First-principles data

DFT-PBEsol predicts that InGaAlN3 [#156] has an average electron effective mass of 0.15 m₀.
PET-OMat-S (machine-learned potential) predicts that Ti5VC4 [#164] has an elastic stiffness coefficient c11 of 351.3 GPa, an elastic stiffness coefficient c12 of 76.46 GPa, an elastic stiffness coefficient c13 of 48.79 GPa, an elastic stiffness coefficient c33 of 328.6 GPa and an elastic stiffness coefficient c44 of -61.01 GPa.
LAK predicts that a sheet of Sb4Se3Te3 (+0.75% uniaxial strain along the shortest lattice vector) has an electron affinity (EA) of 4.42 eV.
DFT-PBE predicts that γ-tellurium dioxide has a maximum distance from O to its first-shell neighbors of 2.102 Å.
DFT-PBEsol predicts that SnSi4Ge11 [#6] (-1% equibiaxial strain in (010)) has an E_strained − E_unstrained of 2.272 meV per atom and an average in-plane stress (tensile positive) of -1.562 GPa.
DFT-PBE predicts that Ba3HfTi2O9 [#25] has a cell length a of 4.086 Å, a b lattice parameter of 12.13 Å, a c of 4.183 Å, a volumetric mass density of 6.650 g cm⁻³, a mean nearest-neighbour distance of 2.129 Å and a smallest first-neighbour distance of barium of 2.805 Å.
SCAN gives Mn6GaSn [#187] (remark: not the ground state) an electronic density of states near the Fermi level (within about 0.2 eV) of 0.873 states/eV per atom, a spin polarisation near the Fermi level of -0.28 % and a maximum local spin moment of 3.173 μB.
DFT-PBEsol gives MnCoPd3Cu3 [#115] an electronic density of states near the Fermi level (within about 0.2 eV) of 1.097 states/eV per atom, a spin polarisation near the Fermi level of -69.93 % and a maximum local spin moment of 3.723 μB.
DFT-r2SCAN gives Li4Cd2SnGeS8 [#6] (at 1 gigapascals) a cell length a of 6.420 Å, a b lattice parameter of 7.845 Å, a c of 6.850 Å, a volumetric mass density of 3.371 g cm⁻³, a mean nearest-neighbour distance of 2.351 Å and a smallest first-neighbour distance of germanium of 2.214 Å.
DFT-PBEsol gives AlB2 [P6/mmm] (-1.5% biaxial strain in the (0001) plane) a lowest zone-center optical phonon frequency (negative if imaginary) of 320.0 1/cm.
DFT (LDA) predicts that Y2LuScO6 [#187] has an atomic volume of 13.4 Å^3/atom.
DFT-PBE predicts that HgZnSeTe [#156] has a formation energy per atom of -0.37 eV/atom.
DFT-PBEsol predicts that CdZn4O5 [Cm] (-0.8% biaxial strain in the (001) plane) has an E_strained − E_unstrained of 0.656 meV per atom and an average in-plane stress (tensile positive) of -0.958 GPa.
DFT-PBEsol gives ScInO3 [#148] an average electron effective mass of 0.44 m₀.
DFT-r2SCAN gives B82 Ni2In a cell length a of 4.268 Å, a c of 5.190 Å, a volumetric mass density of 9.418 g cm⁻³ and a mean nearest-neighbour distance of 2.508 Å. Experiment gives it a = 4.179, c = 5.131 Å (ε, NiAs (B8) type, 33.3 at.% In).
DFT-PBEsol predicts that Ru4PtNi3 [#123] has a formation energy per atom of 0.14 eV/atom.
DFT-r2SCAN gives Ge5SiN8 [I-4] (+2% biaxial strain in the (001) plane) an atomic volume of 11.2 Å^3/atom.
PBEsol+U gives CrF3 (chromium trifluoride) [#167] (+2.4% equibiaxial strain in (0001)) a maximum local spin moment of 2.860 μB. In experiments on unstrained CrF3 (R-3c), the ordered moment is 3 μB (for Cr, 4.2 K).
PET-OMAD-S (machine-learned potential) gives MgZnO2 [#8] (uniaxially strained by -0.75% along [100]) an E_strained − E_unstrained of 0.232 meV per atom and a uniaxial stress (tension positive) of -0.825 GPa.
DFT-PBE predicts that Ba2FeTaO6 (barium iron tantalate) [#123] has an electronic density of states near the Fermi level (within about 0.2 eV) of 0.240 states/eV per atom, a spin polarisation near the Fermi level of -54.92 % and a maximum local spin moment of 3.491 μB.
PET-OMat-S (machine-learned potential) gives tetragonal silicon disulfide [#122] a lowest zone-center optical phonon frequency (negative if imaginary) of 107.6 1/cm.
AM05 gives Li2MnMo3O8 [#186] a calculated energy gap of 0.42 eV.
DFT-r2SCAN predicts that Sc6InAlN8 [#111] has a hole effective mass (harmonic mean over directions) of 3.129 m₀.
r²SCAN+rVV10 gives NiAgAl3 [P3m1] (+2.4% biaxial strain in the (0001) plane) an atomic volume of 16.0 Å^3/atom.